DFT (LDA) gives MgNi2O4 (I4_1/a) (spins ferromagnetic) a magnetic moment of 0.28 μB/atom. WC gives Hf5TaVC3 (P3m1) (at 4.5 GPa) a magnetic moment of 0.10 μB/atom.